Simulation summary

crystal & symmetry & case & method & remark & result \\
\hline
yttrium indium chloride (YInCl$_{6}$) & C2, No. 5 & - & r2SCAN+D3(BJ) & - & lattice constant a 6.621 Å; lattice constant b 11.45 Å; lattice constant c 6.318 Å; density 3.080 g/cm³; mean distance to the nearest neighbour 2.546 Å \\
Y$_{2}$Ru$_{3}$Cu intermetallic & R$\bar{3}$m, No. 166 & - & LDA & doubtful: it includes the strain energy of another functional's geometry & formation energy -0.2 eV/atom \\
barium yttrium iron phosphide (BaYFe$_{4}$P$_{4}$) & P4/mmm, No. 123 & at 3 GPa & HSE06 & - & computed band gap 0.0 eV \\
cubic Laves phase PuPt$_{2}$ & - & - & PBEsol & - & net magnetic moment 1.7 μB/atom \\